| Crystal | Symmetry | Functional | Result |
|---|---|---|---|
| Li2BaCl4 | I-42d | r²SCAN + spin-orbit coupling | spin-orbit split-off energy 0.12 eV; spin splitting ΔE_VB 0.00 meV; CB spin splitting 0.00 meV |
| Ra4CaS5 | R-3m | r²SCAN + spin-orbit coupling | spin-orbit split-off energy 0.21 eV; spin splitting ΔE_VB 0.00 meV; α (VB spin splitting) 0.00 eV Å; CB spin splitting 0.00 meV; conduction-band spin-splitting constant α 0.00 eV Å |